Calculated properties

| formula | symmetry | system | functional | density of states within about 0.4 eV of the Fermi level [states/eV per atom] |
|---|---|---|---|---|
| KSrNb2O6 | Cmmm | substitutional B impurity at the O site (site 2 of 2), 1/18 substitution | HSE06 hybrid DFT | 0.068 |